Compound  Space group  Method  Remark  Formation energy referenced to the Pmc21 phases of SrCa3Ge2 and SrCa3Si2 [meV/atom]
Sr2Ca6SiGe3  Pm  LDA  doubtful: it includes the strain energy of another functional's geometry  0.115